{"compound": "As2Se3", "space_group": "No. 166", "system": "free-standing 2D crystal, N = 2 layers", "method": "HSE06+D3(BJ)", "valence band maximum below the vacuum level [eV]": 5.37}
{"compound": "TaNbO5(010)", "space_group": "No. 11", "system": "film thickness 7.7 Å", "method": "HSE06@PBE", "electron affinity (EA) [eV]": 3.35}
{"compound": "Ti", "space_group": "No. 65", "system": "Sc_Ti center (14-fold site), (10-10)-oriented, in-plane biaxial strain of +3%, 1 of 36 sites doped", "method": "PBE", "a-axis length [Å]": 4.717, "unit-cell parameter b [Å]": 7.810, "unit cell dimension c [Å]": 2.916, "mean dopant-site bond length (CN = 14) [Å]": 3.057, "ΔV_atom/V_atom [%]": 0.465}
{"compound": "Cd3TeS2", "space_group": "No. 8", "system": "Sb_Te center, 1/6 substitution", "method": "r2SCAN", "energy of substitution [eV]": 2.01}
{"compound": "zinc-blende ZnS", "space_group": "F-43m", "system": "(110) surface, 7.6 Å film", "method": "PBE0@PBE", "calculated direct band gap [eV]": 4.373, "experiment": "bulk ZnS (zincblende, F-43m): band gap = 3.66 eV (300 K)"}
{"compound": "In5NP3As(010)", "space_group": "No. 44", "system": "film thickness 8.2 Å", "method": "HSE06", "calculated electronic band gap [eV]": 0.98}
{"compound": "KNa2AsO4(100)", "space_group": "No. 121", "system": "film thickness 8.6 Å", "method": "r2SCAN", "calculated direct band gap [eV]": 3.872}
{"compound": "ilmenite-type NiTiO3(0001)", "system": "film thickness 13.6 Å", "method": "PBE", "remark": "not the ground state", "maximum local spin moment [μ_B]": 1.517}
{"compound": "ordered Ta0.5Nb0.5N", "space_group": "No. 6", "system": "neutral V_Ta center (site 3 of 3), 24 atoms per supercell", "method": "PBE", "density of states N(E) averaged over approximately E_F ± 0.4 eV [states/eV per atom]": 0.253}
{"compound": "ordered AlP0.5As0.5", "space_group": "No. 160", "system": "In_Al center (next to 1 As and 3 P), 1/14 substitution", "method": "r2SCAN", "energy of substitution [eV]": 0.63}
{"compound": "ordered W0.5Mo0.5S1.5Se0.5", "system": "free-standing 2D crystal", "method": "SCAN", "remark": "doubtful", "valence band maximum below the vacuum level [eV]": 6.10}
{"compound": "GeSi2N4", "space_group": "No. 6", "system": "neutral V_N center (site 2 of 8), 28 atoms per supercell", "method": "PBE", "remark": "doubtful", "total magnetic moment per cell [μ_B]": 0.958}
{"compound": "BiSi2NbO8", "space_group": "I-4m2", "system": "(100) surface, 3.4 Å film", "method": "PBE", "valence band maximum below the vacuum level [eV]": 6.71}
{"compound": "CuFeOSe(11-20)", "space_group": "No. 156", "system": "film thickness 3.5 Å", "method": "revPBE", "remark": "not the ground state", "work function [eV]": 4.68}
{"compound": "Ga6N3AsP2", "space_group": "No. 157", "method": "LDA", "a-axis length [Å]": 6.052, "unit cell dimension c [Å]": 5.854}
{"compound": "CaCu5-type YNi5", "method": "PBEsol", "net magnetization [μB per atom]": 0.22}